formula & symmetry & theory & remark & result \\
\hline
orthorhombic Co$_3$Rh$_2$Ga$_8$ & #65 & r2SCAN & - & mean Bader effective charge Q$_B$ of Co -0.45 e; mean Bader effective charge Q$_B$ of Rh -0.92 e; mean Bader effective charge Q$_B$ of Ga 0.40 e \\
cubic Fe$_{13}$Si$_3$ & #221 & r²SCAN with spin–orbit coupling & - & m$_L$(Si) with spins along the a direction 0.003 μB \\
triclinic Pr$_2$SiO$_4$(CO$_3$) & #2 & r2SCAN & 4f levels left out & theoretical smallest direct gap 5.15 eV \\
tetragonal BaAg$_6$Sn$_2$ & #123 & r2SCAN & - & D(E$_F$) 0.29 per eV per atom \\
triclinic Ag$_2$PbCuBr$_6$ & #1 & r²SCAN+U+rVV10 & - & D(E$_F$) 0.32 per eV per atom \\
Zr6GeBi2 & P-62m & r2SCAN & - & DOS at E$_F$ with SOC 0.32 per eV per atom \\
tetragonal Ta$_5$Cr$_4$Al & #123 & r2SCAN & - & mean Bader effective charge Q$_B$ of Ta 0.24 e; mean Bader effective charge Q$_B$ of Cr -0.29 e; mean Bader effective charge Q$_B$ of Al -0.01 e \\
BaZn3F9 & P6/mmm & r2SCAN & - & ε$_2$^inter(3 eV) 0.28; ε$_2$^inter(5 eV) 0.03 \\